DFT results

DFT-r2SCAN predicts that TaC [No. 71] has a density of electronic states g(E) within roughly 0.4 eV on either side of the Fermi level of 0.296 states/eV per atom.
DFT-PBEsol predicts that the point defect N_O (next to 1 Nb and 1 Ti) in Pb₂TiNbO₆ [No. 123] (1-in-18 replacement) (remark: doubtful: the average over energy may be far from the value at the Fermi level itself, and can even change the other way) has a density of electronic states g(E) within roughly 0.4 eV on either side of the Fermi level of 0.194 states/eV per atom.
r²SCAN+SOC predicts that Sb substituting for Si (next to 1 Mo, 5 Pt and 2 Si) in MoPt2Si3 [Pmc21] (1 in 12) has a density of electronic states g(E) within roughly 0.4 eV on either side of the Fermi level of 0.223 states/eV per atom.
WC gives the point defect As_Si in Be₄NiSi [No. 216] (1-in-8 replacement) (remark: doubtful) a density of electronic states g(E) within roughly 0.4 eV on either side of the Fermi level of 0.237 states/eV per atom.
DFT (LDA) gives the neutral point defect Nᵢ in rock-salt HfN [No. 225] (calculated in a cell of 32 atoms) a density of electronic states g(E) within roughly 0.4 eV on either side of the Fermi level of 0.283 states/eV per atom.
DFT (LDA) predicts that the point defect N_O (site 4 of 4) in Pt₂PbO₄ [No. 2] (12.5% N-doped) has a density of electronic states g(E) within roughly 0.4 eV on either side of the Fermi level of 0.346 states/eV per atom.
r²SCAN+rVV10 gives beta-Nb₂N a density of electronic states g(E) within roughly 0.4 eV on either side of the Fermi level of 0.394 states/eV per atom.
DFT-PBEsol gives the point defect Cu_Ir in C15 SrIr₂ (1-in-16 replacement) a density of electronic states g(E) within roughly 0.4 eV on either side of the Fermi level of 0.880 states/eV per atom.
DFT (LDA) gives a neutral C vacancy (next to 4 Ta and 2 W) in TaWC2 [Pmm2] (32-atom cell) a density of electronic states g(E) within roughly 0.4 eV on either side of the Fermi level of 0.490 states/eV per atom.
DFT (LDA) gives the point defect Nb_Hf in HfNi₂Si₂ [No. 139] (1-in-5 replacement) a density of electronic states g(E) within roughly 0.4 eV on either side of the Fermi level of 0.534 states/eV per atom.
DFT-PBEsol gives the point defect Nb_W (next to 2 Mo and 6 W) in W₃Mo₂ [No. 69] (4.76% Nb-doped) a density of electronic states g(E) within roughly 0.4 eV on either side of the Fermi level of 0.537 states/eV per atom.
DFT-PBE gives LiAg3 [Imm2] a density of electronic states g(E) within roughly 0.4 eV on either side of the Fermi level of 0.296 states/eV per atom, an isotropically averaged Drude plasma energy of 7.584 eV and a ⟨ρλ⟩ (orientational average) of 9.812 10⁻¹⁶ Ω m².
DFT-PBE predicts that the neutral point defect Br_P in Hg₂PBr [No. 160] (calculated in a cell of 28 atoms) (remark: doubtful) has a density of electronic states g(E) within roughly 0.4 eV on either side of the Fermi level of 0.037 states/eV per atom.
rVV10 predicts that Hf₃SnS₈ [No. 164] has a density of electronic states g(E) within roughly 0.4 eV on either side of the Fermi level of 0.150 states/eV per atom, a maximum phonon frequency at Γ (simulation cell) of 318.9 1/cm and an energy relative to the composition-weighted average of HfS₂ and SnS₂ in their P-3m1 forms of 43.83 meV per atom.
GFN1-xTB (tight binding) predicts that the point defect B_C in Si₇C [No. 115] (1-in-4 replacement) has a density of electronic states g(E) within roughly 0.4 eV on either side of the Fermi level of 0.165 states/eV per atom.
DFT-PBEsol predicts that Hf₂TaSi₉C₁₂ [No. 157] (remark: doubtful) has a density of electronic states g(E) within roughly 0.4 eV on either side of the Fermi level of 0.161 states/eV per atom.
DFT-PBE gives In4AsP2N [P-42m] (remark: doubtful) a density of electronic states g(E) within roughly 0.4 eV on either side of the Fermi level of 0.075 states/eV per atom.
DFT-r2SCAN predicts that a neutral Se vacancy in TaWS3Se [P3m1] (24-atom cell) (remark: doubtful) has a density of electronic states g(E) within roughly 0.4 eV on either side of the Fermi level of 0.383 states/eV per atom.
DFT (LDA) gives ZrCl3 [P63/mcm] (remark: doubtful) a density of electronic states g(E) within roughly 0.4 eV on either side of the Fermi level of 0.706 states/eV per atom.
DFT-PBEsol predicts that LiLaGa₆ [No. 123] has a density of electronic states g(E) within roughly 0.4 eV on either side of the Fermi level of 0.403 states/eV per atom.
TPSS gives Ti3Al2N5 [C2/m] a density of electronic states g(E) within roughly 0.4 eV on either side of the Fermi level of 0.327 states/eV per atom.
PBE+D3(BJ) gives S substituting for Te in InNbSe2Te2 [P2/m] (1 in 8) (remark: doubtful: the average over energy may be far from the value at the Fermi level itself, and can even change the other way) a density of electronic states g(E) within roughly 0.4 eV on either side of the Fermi level of 0.453 states/eV per atom.
DFT-r2SCAN gives the neutral point defect V_Si (site 2 of 4) in ZrTi₃Si₄ [No. 6] (calculated in a cell of 32 atoms) a density of electronic states g(E) within roughly 0.4 eV on either side of the Fermi level of 0.511 states/eV per atom.
DFT (LDA) predicts that CoIr [P4/mmm] has a density of electronic states g(E) within roughly 0.4 eV on either side of the Fermi level of 1.356 states/eV per atom, a spin polarization near the Fermi level of -5.17 % and a largest atomic spin magnetic moment of 0.868 μB.
DFT (LDA) predicts that Ta₂SSe₃ [No. 156] (remark: doubtful) has a density of electronic states g(E) within roughly 0.4 eV on either side of the Fermi level of 0.649 states/eV per atom.
DFT-PBEsol predicts that the point defect Sb_Pb in Li₆PtPb₂ [No. 189] (1-in-6 replacement) has a density of electronic states g(E) within roughly 0.4 eV on either side of the Fermi level of 0.261 states/eV per atom.
DFT-PBEsol predicts that the point defect As_Ge (site 1 of 2) in Si₂CGe [No. 8] (12.5% As-doped) has a density of electronic states g(E) within roughly 0.4 eV on either side of the Fermi level of 0.151 states/eV per atom.
DFT (LDA) gives the neutral point defect V_As in InGaNAs [No. 156] (calculated in a cell of 36 atoms) a density of electronic states g(E) within roughly 0.4 eV on either side of the Fermi level of 0.112 states/eV per atom.
DFT-r2SCAN gives the neutral point defect V_Ni (site 1 of 2) in CoNi₃Si₈ [No. 123] (calculated in a cell of 48 atoms) a density of electronic states g(E) within roughly 0.4 eV on either side of the Fermi level of 0.188 states/eV per atom.
DFT-r2SCAN gives O substituting for N (site 2 of 2) in Ti5CN4 [R-3m] (25% O) a density of electronic states g(E) within roughly 0.4 eV on either side of the Fermi level of 0.441 states/eV per atom.
DFT-r2SCAN gives a neutral Pt-on-Ni antisite in MoPtNi [Imm2] (27-atom cell) a density of electronic states g(E) within roughly 0.4 eV on either side of the Fermi level of 0.628 states/eV per atom.
WC gives HfVO₄ [No. 65] (remark: doubtful) a density of electronic states g(E) within roughly 0.4 eV on either side of the Fermi level of 0.428 states/eV per atom and a spin polarization near the Fermi level of 99.00 %.